According to DD-r2SCAN, Si-site B in 3C-CSi (F4̄3m) (energetically preferred configuration in each charge state) (remark: not checked against measurements) has an ε(0/-) − Ev of 0.60 eV, a pressure dependence of the (0/-1) level above EV, d(ET − EV)/dP of -13 meV/GPa and a pressure derivative of the (0/-1) level depth below the conduction-band minimum of 11 meV/GPa. In the lab, CSi (3C, F-43m) shows a defect level above the valence band of 0.3 eV (for B, acceptor, shallow boron level).
According to r2SCAN+rVV10 with spin–orbit coupling, S-site Sb in free-standing 2H-MoS₂ single layer (remark: such values missed their lab check) has an ε(+/0) − Ev of -0.22 eV, an Ec − ε(+/0) of 1.95 eV, a vacuum-referenced (+1/0) charge transition level of -6.34 eV, an ε(0/-) − Ev of 0.72 eV, an Ec − ε(0/-) of 1.01 eV and a vacuum-referenced (0/-1) charge transition level of -5.41 eV.
At the G0W0 from r2SCAN + r2SCAN relaxation energies level, O-site Br in alpha-Al₂O₃ (remark: an unsure finite-size correction; the carriers may be the host's own; a charge may not be stable; the host's gap may be too narrow; not converged with the cell's size; not checked against measurements) shows an ε(3+/2+) − Ev of 0.96 eV.
At the PBEsol on r2SCAN geometries level, an extra Al atom in hydrogenated amorphous silicon carbonitride (SiCN:H) with 21% H (mean over cells' lowest sites) (remark: not checked against measurements; the glass is a bond-switching model; the guest binds to a flaw of the glass in some cells; an electronic state is unsure) shows an ε(+/0) − Ev of 1.03 eV.
At the r2SCAN+rVV10 with spin–orbit coupling level, oxygen ad-atom on a free-standing MoSi₂N₄ sheet one layer thick (remark: an unsure charge correction; such values missed their lab check) shows an ε(-/2-) − Ev of 1.46 eV, an Ec − ε(-/2-) of 0.44 eV and a vacuum-referenced (-1/-2) charge transition level of -4.01 eV.
According to r2SCAN, interstitial O in amorphous Ga2O3 (at a site where it rests at charge 0 as a peroxide ion, with O bonded to Ga at 1.95 Å, Ga at 2.10 Å, and O bonded to Ga at 1.93 Å, Ga at 2.01 Å) (remark: a learned potential made the glass; not checked against measurements, and a related check on crystals missed; one site in one model) has an ε(0/2-) − Ev of 1.08 eV.
At the r2SCAN level, Hg on Si's site in zinc-blende SiGe (F-43m) (an ordered alloy, net spin 3 μB at charge +1 and 2 μB at charge 0) (remark: the spin is unsure; a lower electronic state was found; one charge would lose its carrier to a band; this method missed its lab check) shows an ε(+/0) − Ev of -0.13 eV and an Ec − ε(+/0) of 0.90 eV.
According to dielectric-dependent range-separated hybrid r2SCAN, an adatom of Bi on free-standing monolayer GaSe (remark: the defect holds the carrier little better than the perfect sheet does; the same atoms are lower as another defect; a charge is only barely stable; such values missed their lab check) has an ε(-/2-) − Ev of 3.85 eV, an Ec − ε(-/2-) of -0.11 eV and a vacuum-referenced (-1/-2) charge transition level of -2.95 eV.
At the r2SCAN with HSE06 band edges level, Zr-site Ti in HfO₄Zr (P2₁) (ordered alloy) (remark: less sure for a partly filled d or f shell; the host's gap may be too narrow; this method missed its lab check) shows an ε(0/-) − Ev of 3.97 eV, an Ec − ε(0/-) of 1.74 eV, an ε(-/2-) − Ev of 4.92 eV and an Ec − ε(-/2-) of 0.78 eV.
At the r2SCAN with HSE06 band edges level, Ru on Ga's site in zinc-blende GaAs (F-43m) (remark: not converged with the cell's size; spin-orbit coupling matters here, and is left out; less sure for a partly filled d or f shell; a charge may not be stable) shows an ε(0/-) − Ev of 1.27 eV and an Ec − ε(0/-) of 0.09 eV.
At the DD-RSH-CAM level, Al-site Ir in CuAu-ordered AlAs₂Ga (P4̄m2) (ordered alloy) (remark: spin-orbit coupling matters here, and is left out; less sure for a partly filled d or f shell; a lower state may be missing) shows an ε(2+/+) − Ev of 0.30 eV, an Ec − ε(2+/+) of 1.73 eV, an ε(+/0) − Ev of 0.69 eV, an Ec − ε(+/0) of 1.35 eV, an ε(0/-) − Ev of 1.03 eV and an Ec − ε(0/-) of 1.01 eV.
At the rev-vdW-DF2 level, Se-site As in free-standing 2H-WSe₂ single layer (remark: depends on the cell's size; a carrier spreads over the cell; such values missed their lab check) shows an ε(0/-) − Ev of 0.44 eV, an Ec − ε(0/-) of 1.16 eV and a vacuum-referenced (0/-1) charge transition level of -4.87 eV.
According to DD-r2SCAN, an interstitial W atom in α-GaN (M_tot = 1 μ_B at q = +3, M_tot = 2 μ_B at q = +2, metastable state at q = +3) has an ε(3+/2+) − Ev of 1.49 eV and an Ec − ε(3+/2+) of 2.20 eV.
According to G0W0 from r2SCAN + r2SCAN+rVV10 relaxation energies, Se-site As in cristobalite-like GeSe₂ (I4̄2d) (remark: not converged with the cell's size; not checked against measurements) has an ε(+/0) − Ev of 0.58 eV and an ε(0/-) − Ev of 1.51 eV.
At the HSE06 level, N-site C neighboring N-site O in c-BN (energetically preferred configuration in each charge state) (remark: not checked against measurements) shows an ε(+/0) − Ev of 0.27 eV, a pressure dependence of the (+1/0) level above EV, d(ET − EV)/dP of -2 meV/GPa and a pressure derivative of the (+1/0) level depth below the conduction-band minimum of 5 meV/GPa.
At the r2SCAN with HSE06 band edges + a hydrogenic model with r2SCAN's band mass level, an interstitial Ag atom in GaInO₄Zn (R3m) (remark: a lower state may be missing; less sure for a partly filled d or f shell; the host's gap may be too narrow) shows an ε(+/0) − Ev of 3.00 eV and an Ec − ε(+/0) of 0.03 eV.